Calculated properties

the bond scission of adsorbed CNH that gives CN* and H* on ruthenium (10-15) was studied in RPBE//rev-vdW-DF2, where its ETS − EIS, with the adsorbed reactant as initial state equals 1.14 eV. Within r2SCAN+rVV10//rev-vdW-DF2, the reaction CH2OH* → CH2* + OH* on Si/Ti-terminated C54-TiSi2(131) (axes a < b < c) (remark: the same calculation in rev-vdW-DF2 missed its lab check) is found to have an ETS − EIS, with the adsorbed reactant as initial state of 0.49 eV. Within rev-vdW-DF2, scission of surface-bound CH3C(C)(CH3)NH2 into surface-bound CH3C(C)CH3 and NH2 on Rh(111) (remark: this method missed its lab check) is found to have an ETS − EIS, with the adsorbed reactant as initial state of 1.06 eV. Within r2SCAN+rVV10//rev-vdW-DF2, scission of surface-bound CCHCHCC into surface-bound CHCHC and C2 on Mo(321) (remark: the same calculation in rev-vdW-DF2 missed its lab check) is found to have an ETS − EIS, with the adsorbed reactant as initial state of 1.18 eV. Within optB88-vdW//rev-vdW-DF2, C2H6(ads) → 2 CH3(ads) on Ir(111) (remark: the same calculation in rev-vdW-DF2 missed its lab check; only an estimate, as no saddle converged) is found to have an ETS − EIS, with the adsorbed reactant as initial state of 1.76 eV and a transition-state energy relative to the gas-phase reactant of 1.44 eV.